First-principles data

We ran WC on Sc3RuRh2 (space group P-3m1) (remark: doubtful: it includes the strain energy of another functional's geometry) and found that its ΔE_mix vs. Pm-3m ScRh and Pm-3m ScRu is -34.08 meV per atom.